Simulation summary

Boltzmann equation in r2SCAN+U run on Bi2NiO6 (P4_2/mnm) finished: share of the lattice thermal conductivity that is tunnelling between modes at 300 K by the Boltzmann equation in r2SCAN+U = 2.53 %, mean width of the phonons, as a share of their frequency, at 300 K by the Boltzmann equation in r2SCAN+U = 1.33 %
Boltzmann equation in r2SCAN+U run on MoP2O7 (C2) finished: share of the lattice thermal conductivity that is tunnelling between modes at 300 K by the Boltzmann equation in r2SCAN+U = 3.00 %, mean width of the phonons, as a share of their frequency, at 300 K by the Boltzmann equation in r2SCAN+U = 1.70 %
Boltzmann equation in r2SCAN+U run on Cu3VO6 (Cmc2_1) finished: share of the lattice thermal conductivity that is tunnelling between modes at 300 K by the Boltzmann equation in r2SCAN+U = 33.42 %, mean width of the phonons, as a share of their frequency, at 300 K by the Boltzmann equation in r2SCAN+U = 7.02 %
Boltzmann equation in r2SCAN+U run on TiVO3 (R3c) finished: share of the lattice thermal conductivity that is tunnelling between modes at 300 K by the Boltzmann equation in r2SCAN+U = 2.38 %, mean width of the phonons, as a share of their frequency, at 300 K by the Boltzmann equation in r2SCAN+U = 1.27 %
Boltzmann equation in r2SCAN+U run on Cr6O11 (P-1) finished: share of the lattice thermal conductivity that is tunnelling between modes at 300 K by the Boltzmann equation in r2SCAN+U = 3.15 %, mean width of the phonons, as a share of their frequency, in r2SCAN+U at 300 K = 0.7 %
Boltzmann equation in r2SCAN+U run on Cu2CoSiO5 (C2/m) finished: share of the lattice thermal conductivity that is tunnelling between modes at 300 K by the Boltzmann equation in r2SCAN+U = 9.69 %, mean width of the phonons, as a share of their frequency, at 300 K by the Boltzmann equation in r2SCAN+U = 3.43 %
Boltzmann equation in r2SCAN+U run on LaMoO3 (Pnma) finished: share of the lattice thermal conductivity that is tunnelling between modes at 300 K by the Boltzmann equation in r2SCAN+U = 7.16 %, mean width of the phonons, as a share of their frequency, in r2SCAN+U at 300 K = 2.2 %
Boltzmann equation in r2SCAN+U run on FeTi2O5 (Cmcm) finished: share of the lattice thermal conductivity that is tunnelling between modes at 300 K by the Boltzmann equation in r2SCAN+U = 8.00 %, mean width of the phonons, as a share of their frequency, in r2SCAN+U at 300 K = 3.1 %
Boltzmann equation in r2SCAN+U run on Li11FeW7O28 (Cm) finished: share of the lattice thermal conductivity that is tunnelling between modes at 300 K by the Boltzmann equation in r2SCAN+U = 32.70 %, mean width of the phonons, as a share of their frequency, at 300 K by the Boltzmann equation in r2SCAN+U = 3.97 %
Boltzmann equation in r2SCAN+U run on Y3VO6 (R-3) finished: share of the lattice thermal conductivity that is tunnelling between modes at 300 K by the Boltzmann equation in r2SCAN+U = 13.78 %, mean width of the phonons, as a share of their frequency, at 300 K by the Boltzmann equation in r2SCAN+U = 2.75 %
Boltzmann equation in r2SCAN+U run on YMn2O5 (Pbam) finished: share of the lattice thermal conductivity that is tunnelling between modes at 300 K by the Boltzmann equation in r2SCAN+U = 4.00 %, mean width of the phonons, as a share of their frequency, at 300 K by the Boltzmann equation in r2SCAN+U = 1.00 %
Boltzmann equation in r2SCAN+U run on tetragonal perovskite PbVO3 finished: share of the lattice thermal conductivity that is tunnelling between modes at 300 K by the Boltzmann equation in r2SCAN+U = 2.00 %, mean width of the phonons, as a share of their frequency, in r2SCAN+U at 300 K = 1.8 %
Boltzmann equation in r2SCAN+U run on Ba2GdCu3O6 (P4/mmm) finished: share of the lattice thermal conductivity that is tunnelling between modes at 300 K by the Boltzmann equation in r2SCAN+U = 7.32 %, mean width of the phonons, as a share of their frequency, in r2SCAN+U at 300 K = 3.2 %
Boltzmann equation in r2SCAN+U run on α-Cu3V2O8 finished: share of the lattice thermal conductivity that is tunnelling between modes at 300 K by the Boltzmann equation in r2SCAN+U = 9.63 %, mean width of the phonons, as a share of their frequency, in r2SCAN+U at 300 K = 2.6 %